Calculated properties

Compound & Symmetry & Case & Method & Remark & Result \\
\hline
zinc-blende aluminum arsenide & F-43m & As vacancy, μ_tot(q = +3) = 0 μB, μ_tot(q = +2) = 1 μB & DD-r2SCAN & one charge is never the lowest (negative U); such values missed their lab check & vertical photoluminescence energy for electron capture at charge +3 1.40 eV; vertical absorption energy for exciting a valence band electron to the defect at charge +3 0.95 eV \\
amorphous Ga-Zn oxide (Ga:Zn = 5:1) & - & O atom (neighbours Ga at 1.85 Å (which has 4 O), Ga at 1.92 Å (4 O), Ga at 1.99 Å (4 O); 2.22 Å from the defect) at an O vacancy (charge +2; the missing O was bonded to 4 Ga; nearest metals Ga at 1.9 Å, Ga at 2.1 Å, Ga at 2.2 Å, Ga at 2.4 Å and Ga at 3.6 Å) & LAK with a full core hole on r2SCAN geometries & such values missed their lab check; a learned potential made the glass & shift in the O K-edge absorption threshold with respect to the same atom without the defect 0.09 eV; centre-of-gravity shift of the O K-edge absorption spectrum with respect to the same atom in the defect-free cell -0.52 eV \\
first intermediate in the aqueous cleavage of the Si-N bond of Si(OSi(OH)3)(OH)2-NHSiH3 (a cluster model of nitride with silica on it) by HO2⁻ (keeping its O-O bond) & - & 3 further explicit waters, etchant at 1 mol/L, associative path; at this point: adduct & B3LYP-D4/C-PCM & - & Si–N distance to the leaving group 1.734 Å \\
hexagonal lanthana & - & complex formed by La-site Si and an O vacancy, charge 0, spin 1/2, on the O site with 4 La at a mean 2.39 Å, about Cs symmetry, nucleus: O with 4 La at 2.36 to 2.41 Å, 4.66 Å from the atom with the most spin & r2SCAN on HSE06 geometries & this charge is never the stable one; in a test radical the isotropic part was over 25% off the all-electron value & a_iso(¹⁷O) -2.35 MHz; ¹⁷O dipolar hyperfine coupling T (A∥ = a_iso + 2T) -1.91 MHz \\
wurtzite GaN & P63mc & B on Ga's site next to Ca on Ga's site, charge 0, spin 1/2, about Cs symmetry, nucleus: Ga with 4 N at 1.93 to 1.96 Å, 1.96 Å from the atom with the most spin & DD-PBE0 on HSE06 geometries & the isotropic part lacks core polarization & Fermi contact term for ⁶⁹Ga -90.5 MHz; Ga-69 dipolar hyperfine constant A_dip (A∥ = A_iso + 2A_dip) 3.00 MHz \\
saddle-point configuration for an inward S hop at the Si-terminated CoSi2(111) surface & - & S coverage 2.0 × 10¹⁴ cm⁻², lowest-energy adsorption site ↔ lowest-energy subsurface site no deeper than 2.58 Å & rev-vdW-DF2 & the saddle leads to a state with a displaced host atom & vertical position of S above the clean surface's outermost atoms -1.66 Å; d_min(S–Si) 2.14 Å; d_min(S–Co) 2.16 Å; AIM atomic charge q_S -1.12 e \\
Si vacancy with added 4 H near the interface of amorphous SiO2 on amorphous InGaZnO4 & - & in the amorphous SiO2, 1.8 Å away from interface 1 & r²SCAN & one site in one model; includes a wider rearrangement of the stack; not checked against measurements & total binding energy with respect to 4 isolated H atoms (positive = stable), with the charge state held at +2 16.76 eV; total binding energy with respect to 4 isolated H atoms (positive = stable), with the charge state held at +1 17.19 eV; total binding energy with respect to 4 isolated H atoms (positive = stable), with the charge state held at 0 17.77 eV; total binding energy with respect to 4 isolated H atoms (positive = stable), Fermi level at the a-InGaZnO4 valence band edge 17.18 eV; total detachment energy of 4 H to free atoms, Fermi level at midgap of amorphous InGaZnO4 17.77 eV \\
N dangling bond bonded to three Ga, close to the interface of Si3N4 on polar GaN faces & - & 0.9 Å into the GaN from interface 2, the N face, (000-1), of GaN against Si3N4, total charge 0, reaction: N• + H2 → N-H + H & r2SCAN+rVV10 & one path at one site in one model; an end point may not be fully relaxed; not checked against measurements & ΔE(∞), reactants and products each at infinite separation -0.21 eV \\